Calculated properties

formula; space group; case; method; result
AgAuS₂; No. 12; +2.25% equibiaxial strain in (010); rev-vdW-DF2; "optical reflectance for 589 nm light 43.78 %; RI at 589 nm 2.746; imaginary part of the refractive index at 589 nm 2.346; RI at 193 nm 1.520; imaginary part of the refractive index at 193 nm 1.839"
B₂Ir₃Pu; No. 191; +2.4% equibiaxial strain in (0001); DFT (r2SCAN); "density of electronic states g(E) within roughly 0.2 eV on either side of the Fermi level 0.360 states/eV per atom; spin polarization around the Fermi energy 54.03 %; highest spin moment of any atom 4.959 μB; strain energy per atom 23.10 meV/atom; average in-plane normal stress (+ tensile, − compressive) 11.07 GPa"
SiGe3; P3m1; +1.5% biaxial strain in the (0001) plane; DFT (r2SCAN); "strain energy per atom 5.428 meV/atom; average in-plane normal stress (+ tensile, − compressive) 2.923 GPa"
AgHfMn; No. 107; -; DFT (PBEsol); calculated VBM–CBM gap 0.00 eV